{"formula": "amorphous-phase SiO2", "case": "one HF molecule, at rest in the lowest-energy site of one cell, centered 2.57 Å from the nearest atom of the pristine glass, shortest contact H–O 1.66 Å", "xc": "r2SCAN+rVV10", "remark": "a learned potential made the glass", "net AIM charge on the molecule [e]": -0.04, "bond length of the molecule [angstrom]": 0.952, "greatest distance moved by any atom of the glass [angstrom]": 0.09, "strain energy E_strain of the host glass [eV]": 0.07}
{"formula": "amorphous InGaZnO4 with a low mass density of 4.75 g cm⁻³", "case": "O atom (bonded to 2 Ga and 1 Zn at 1.86 to 2.03 Å), pristine structure from quench run 3", "xc": "LAK on r2SCAN geometries", "remark": "such values missed their lab check; a learned potential made the glass", "nuclear quadrupole coupling constant C_Q of ¹⁷O [MHz]": 5.38}
{"formula": "H-terminated Si(100)-(2×1), one H per surface dimer atom", "case": "reaction Mo(C6H6)2 → Mo(C6H6)* + C6H6, 1.18 nm² slab cell, gas phase at 10 Pa", "xc": "transition-state theory on optB88-vdW//r2SCAN+rVV10", "remark": "r2SCAN+rVV10 missed its lab check on sticking probabilities; a lower path may exist; a structure isn't fully relaxed; other bonds change too; the saddle covers only part of the step", "log10 of the reaction probability per impingement at T = 250 °C": -11.7}
{"formula": "monoclinic hafnium oxide", "sg": "P2_1/c", "case": "H at an interstitial site neighboring C at the O position, charge -1, at a 4-fold site of O, C1 symmetry, local vibrational mode: the highest of 2, mainly a stretch of C-H", "xc": "r2SCAN", "1D anharmonic fundamental frequency along this mode [cm-1]": 2793, "first overtone ν02 (anharmonic) [cm-1]": 5459, "anharmonic fundamental ν01 after H → D isotopic substitution [cm-1]": 2080, "anharmonic H/D frequency ratio": 1.343, "(ν_anh − ν_harm)/ν_harm [%]": -4.4}